First-principles data

| formula | symmetry | system | method | calculated band gap [eV] |
|---|---|---|---|---|
| TiZrTaSe6 | P3m1 | -3% biaxial strain in the (0001) plane | SCAN | 0.00 |